First-principles data

Calculations on a Ga$_{3}$PSb$_{2}$(100) slab (Imm2) (6.2 Å film) with r2SCAN meta-GGA yield an electron affinity of 4.71 eV.

Calculations on Ga substituting for Pb (site 3 of 5) in Pb5Zr3Ti2O15 (Cm) (1 in 5) with r²SCANh yield a theoretical gap between filled and empty levels of 1.666 eV, a net spin moment of the cell of 1 μB and a largest spin moment on one atom of 0.156 μB.